First-principles data

PBEsol gives rhombohedral Hg2AsI (R3m) a cell length a of 4.501 Å, a c of 22.86 Å, a ρ_calc of 7.490 g/cm3, a mean NN distance of 2.675 Å, a shortest As–neighbor distance in the first coordination shell of 2.531 Å and a d_max from As to its first coordination shell of 2.601 Å.
PBE predicts that hexagonal La2SSe2 (P-6m2) has a cell length a of 4.635 Å, a c of 9.438 Å, a ρ_calc of 4.425 g/cm3, a mean NN distance of 2.923 Å, a shortest La–neighbor distance in the first coordination shell of 2.676 Å and a d_max from La to its first coordination shell of 3.149 Å.